Relaxed structures from a DFT study of the aqueous cleavage of the Si-N bond of Si(NH2)3-NH2 (a cluster model of silicon nitride) by HF; 1 further explicit water

They can include metastable forms and fragments. Learned potentials proposed many of the starting structures.

The reactants' complex (1 F, 11 H, 4 N, 1 O and 1 Si atoms, singlet), relaxed in B3LYP-D4 in a continuum of water:
18
pbc="F F F"
N -0.516 -1.233 -0.542
Si 0.877 -0.047 -0.448
N 0.491 0.97 -1.761
N 2.409 -0.699 -0.742
N 0.807 0.401 1.192
F -2.678 -0.008 -0.016
O -2.052 1.18 2.182
H -0.422 -1.998 0.135
H -0.597 -1.666 -1.469
H -0.466 1.288 -1.906
H 1.153 1.686 -2.055
H 2.754 -0.881 -1.68
H 2.939 -1.193 -0.029
H -0.082 0.669 1.622
H 1.581 0.925 1.597
H -1.473 -0.735 -0.332
H -2.385 0.631 2.907
H -2.341 0.71 1.345

The products' complex (1 F, 11 H, 4 N, 1 O and 1 Si atoms, singlet), relaxed in B3LYP-D4 in a continuum of water:
18
pbc="F F F"
N -0.398 -1.213 1.865
Si 0.436 0.065 0.526
N 1.803 -1 0.465
N 0.313 1.3 1.735
N -1.059 0.774 -3.007
F 1.162 1.153 -0.588
O -0.896 -0.268 -0.434
H -0.519 -2.148 1.466
H -1.331 -0.901 2.15
H 1.775 -1.964 0.783
H -0.245 0.507 -3.566
H 0.154 -1.322 2.721
H -0.28 1.228 2.557
H -1.088 1.796 -3.011
H -0.906 0.141 -1.346
H 2.498 -0.875 -0.265
H -1.883 0.458 -3.524
H 0.464 2.27 1.475

An intermediate (1 F, 11 H, 4 N, 1 O and 1 Si atoms, singlet), relaxed in B3LYP-D4 in a continuum of water:
18
pbc="F F F"
N 0.071 0.875 -1.35
Si -0.418 0.324 0.551
N -1.634 1.56 0.528
N 1.227 0.653 0.993
N -0.8 -1.272 -0.102
F -0.823 -0.156 2.148
O 1.592 -2.679 -0.377
H 0.458 1.824 -1.391
H -0.735 0.863 -1.982
H -2.066 1.839 1.405
H -1.628 2.331 -0.133
H 0.775 0.256 -1.763
H 1.576 0.309 1.884
H 1.98 0.737 0.316
H -1.189 -1.319 -1.043
H 2.259 -2.137 0.069
H -1.384 -1.844 0.507
H 0.739 -2.166 -0.262

An intermediate (1 F, 11 H, 4 N, 1 O and 1 Si atoms, singlet), relaxed in B3LYP-D4 in a continuum of water:
18
pbc="F F F"
N -1.366 0.606 -0.194
Si 0.239 0.471 0.531
N 1.29 1.85 0.53
N 0.777 -1.102 1.026
N 0.941 0.029 -1.334
F -0.364 0.836 2.095
O -2.43 -1.972 -0.299
H -1.43 0.935 -1.158
H -2.034 1.137 0.363
H 1.465 2.333 1.407
H 2.08 1.946 -0.101
H -2.042 -1.049 -0.253
H 0.442 -1.48 1.908
H 0.848 0.814 -1.986
H 0.445 -0.762 -1.757
H -1.787 -2.522 0.173
H 1.934 -0.223 -1.322
H 0.994 -1.847 0.372
